Computed values

crystal	symmetry	system	functional	E_vac − E_CBM [eV]
ordered Ge0.75Si0.25	P3m1	(11-20) surface, H-terminated 7.9 Å slab	PW91	3.33
ilmenite-type MgGeO3	R-3	(0001) surface, 18.3 Å film	DFT-r2SCAN	1.59
β-Zn2V2O7	C2/m	(110) surface, 15.1 Å film	DFT-PBEsol	5.30
Li2HCl	R-3m	(11-20) surface, 11.6 Å slab	DFT-PBE	1.79